low-density non-crystalline InGaZnO4 (mass density 5.53 g/cm³), O atom (neighbours Ga at 1.88 Å (which has 4 O), Ga at 1.89 Å (5 O), Ga at 1.93 Å (5 O)), pristine structure from quench run 7, 1 eV line broadening, absolute energy scale set by the measured peak of ZnO
functional: r2SCAN with half a core hole
remark: not checked against measurements; a learned potential made the glass
O K-edge absorption cross section at the 1st of 2 peaks: 1.29 Mb
maximum cross-section σ_max of O K-edge absorption peak 2 of 2: 0.89 Mb

H2O adsorbed on Rh(111) precovered with 1.9 (EtCp) per nm², 1.57 nm² cell
functional: RPBE//rev-vdW-DF2
remark: the same calculation in rev-vdW-DF2 missed its lab check on clean surfaces
binding energy to the surface (negative if bound): -0.10 eV

amorphous Ga-Zn oxide (Ga:Zn = 1:5), O atom (bonded to 1 Ga and 3 Zn; 3.25 Å from the defect) at an O vacancy holding one H (charge +1; as H on metal; the missing O was bonded to 4 Zn; nearest metals Zn at 1.8 Å, Zn at 1.9 Å, Zn at 2.6 Å, Zn at 2.7 Å and Zn at 3.1 Å)
functional: DFT (r2SCAN)
remark: not checked against measurements; a learned potential made the glass; without the cell's charged background, about 0.2 eV higher per unit of positive charge; with the core hole its sign may differ
initial-state O 1s core-level binding energy shift relative to the O average in the defect-free film: 0.63 eV
initial-state contribution to the O 1s binding energy shift, referenced to the same atom with no defect present: -0.01 eV

a-In–Ga–Zn–O with cation ratio In:Ga:Zn = 2:1:1, O atom (bonded to 3 In and 1 Ga; 3.95 Å from the defect) at interstitial H (charge -1; as a hydroxyl; nearest metals Zn at 2.6 Å, Ga at 2.7 Å, In at 2.7 Å, In at 2.7 Å and Zn at 3.1 Å)
functional: DFT (r2SCAN)
remark: such values missed their lab check; a learned potential made the glass; it may ionize in a larger cell; metals trap two of the electrons, and in HSE06 such forms are almost never as stable as charge +1
oxygen-17 quadrupolar coupling C_Q: -2.52 MHz
EFG asymmetry parameter η: 0.61